Simulation summary

intermetallic La2MgGa7 (P-4m2)
functional: r2SCAN
wavelength (dip in reflectance): 720 nm
reflectance (dip in reflectance): 58 %

Ti4GeAsN2 (P-6m2)
functional: r2SCAN
states at the Fermi level per eV per atom of its element (Ti 3d): 0.74
states at the Fermi level per eV per atom of its element (Ge 4s): 0.022
states at the Fermi level per eV per atom of its element (Ge 4p): 0.25
states at the Fermi level per eV per atom of its element (As 4s): 0.012
states at the Fermi level per eV per atom of its element (As 4p): 0.073
states at the Fermi level per eV per atom of its element (N 2p): 0.048

C2H6N2O (P2_12_12_1)
functional: r²SCAN+rVV10
mean Bader basin volume (C): 7.9 Å³
mean Bader basin volume (H): 4.4 Å³
mean Bader basin volume (O): 15.8 Å³
mean Bader basin volume (N): 15.1 Å³

NaLi2VSe4 (sodium lithium vanadium selenide) (I-42m)
functional: r²SCAN+rVV10
volume: 24.6 Å³ per atom

intermetallic BaCuZn3 (Cmcm)
functional: r2SCAN
width of hyperbolic range: 0.00 eV
mean interband ε2 from 800 to 2500 nm: 48

TlYGeCl6 (P312)
functional: r²SCAN+rVV10
field gradient Vzz (Tl): -0.081 ×10²¹ V/m²
field gradient's asymmetry (Tl): 0.00
field gradient Vzz (Y): 0.36 ×10²¹ V/m²
field gradient's asymmetry (Y): 0.00
field gradient Vzz (Ge): 0.058 ×10²¹ V/m²
field gradient's asymmetry (Ge): 0.00

intermetallic Sc3Ni2Ga (P4/mmm)
functional: r2SCAN
formation energy: -0.53 eV per atom

HfMnSb2 (hafnium manganese antimonide) (P-3m1)
functional: r²SCAN + SOC
magnetic anisotropy constant: -3.44 MJ/m³
magnetic anisotropy energy: -2.0 meV per magnetic atom
spin magnetisation: 0.53 T